Simulation summary

The recoil ejection of HfBr from the surface of hydroxylated monoclinic HfO2(001), with 7.6 bridging OH per nm², then modified (OH replaced by Br: 0.9 per nm²) (kick along the outward normal to the group HfBr as a whole, which has 6 Hf-O bonds to the surface and whose Hf lies 2.44 Å below the highest atom, 1.06 nm² cell at 0 K) was studied in r²SCAN molecular dynamics (remark: not checked against measurements; may be off, as the trajectory didn't conserve energy well), where its estimated residual outward kinetic energy of HfBr(OH)3 after escape, for a recoil energy of 17 eV equals 1.15 eV.